Calculated properties

Formula & Space group & System & Method & S at carrier concentration 1e+18 cm⁻³ and T = 900 K [uV/K] & S at carrier concentration 1e+19 cm⁻³ and T = 900 K [uV/K] & S at carrier concentration 1e+20 cm⁻³ and T = 900 K [uV/K] & S at carrier concentration 1e+21 cm⁻³ and T = 900 K [uV/K] \\
\hline
β-MgAgSb & P4/nmm & electrons & HSE06 + SOC & 15 & 15 & 13 & -21 \\